Computed values

- Ra2InRuO6 (Fm-3m): r2SCAN mean spins with what they induce (Ru) 2.93 μB
- Rb2Cu4Cm4S9 (C2/m, no. 12): r2SCAN band centre from the valence band top (filled shells, Cm 5f) -2.98 eV, electrons per atom (filled shells, S 3p) 4.8, band centre from the valence band top (filled shells, S 3p) -3.22 eV
- Mn5CrO8 (C2/m, no. 12): r²SCAN+U largest spin moment within a sphere 4.00 μB
- BaAu4In2 (I4/mmm): r2SCAN absorption of a small sphere in water (400 to 700 nm) 18 μm²/μm³, absorption of a small sphere in water (700 to 1350 nm) 3.7 μm²/μm³
- Ca2[B3O3(OH)6](OH)·3H2O (P-1): r²SCAN shifted to the HSE06 gap refractive index at 589 nm (nearly perpendicular to the ac plane) 1.56, refractive index at 589 nm (at 35° from a) 1.57, refractive index at 589 nm (at 13° from c) 1.58
- Sc4Co2Rh (R-3m, no. 166): r2SCAN largest spin moment within a sphere 0.91 μB
- C9H9NO3 (P-1, no. 2): r²SCAN+rVV10 mean Bader charge (C) 0.14 e, mean Bader charge (H) 0.08 e, mean Bader charge (O) -0.75 e, mean Bader charge (N) 0.25 e
- Y8ZnAs3Te4 (R-3m, no. 166): r²SCAN+rVV10 absorption of a small sphere in water (400 to 700 nm) 12 μm²/μm³, absorption of a small sphere in water (700 to 1350 nm) 14 μm²/μm³
- C14H12Cl2N2O2Os (C2/c, no. 15): r²SCAN+rVV10 electrons per atom (filled shells, N 2p) 3.4, band centre from the valence band top (filled shells, N 2p) -5.31 eV, electrons per atom (filled shells, H 1s) 0.7, band centre from the valence band top (filled shells, H 1s) -5.56 eV, electrons per atom (filled shells, Os 5d) 6.5, band centre from the valence band top (filled shells, Os 5d) -2.73 eV
- Cs2PdTeS (Imm2, no. 44): r²SCAN+rVV10 mean electron effective mass 1.10 m_e
- CsMnInBr4 (P21/m, no. 11): r²SCAN+U+rVV10 mean Bader charge (Cs) 0.86 e, mean Bader charge (Mn) 1.28 e, mean Bader charge (In) 0.72 e, mean Bader charge (Br) -0.72 e
- Sc4Pd15Bi (P4/mmm, no. 123): r2SCAN mean interband ε2 from 800 to 2500 nm 27
- Zr2SiAsTe2 (P-4m2, no. 115): r²SCAN+rVV10 shear modulus 36.3 GPa, Young's modulus 87.6 GPa, Poisson ratio 0.21, density 6.42 g/cm³, hydrostatic bulk modulus 39.5 GPa, universal anisotropy index 2.5
- Rb4Cu2BiSb (Amm2, no. 38): r²SCAN+rVV10 electron mass (along a) 0.26 m_e, electron mass (along c) 0.27 m_e, electron mass (along b) 0.35 m_e
- SbAsSe3 (Pnma, no. 62): r²SCAN+rVV10 quadrupole coupling size (As) 13.3 MHz, highest NQR line (As) 6.63 MHz
- V2Rh3Ir3 (Pm): r2SCAN unscreened plasma energy of free electrons 4.89 eV, least unscreened plasma energy over polarisations 4.66 eV, sunlight absorbed by an opaque piece 33 %, daylight through a 10 nm film 5 %, width of hyperbolic range 0.00 eV, mean interband ε2 from 800 to 2500 nm 46